Crystal	Theory	Remark	Eth (thermochemical, 0 K) [eV]
gas-phase dissociative electron attachment e⁻ + S(NHMe)(NEtMe) → S(NEtMe) + NHMe⁻	r2SCAN-D4//ωB97X-D3(BJ)	not checked against measurements	1.73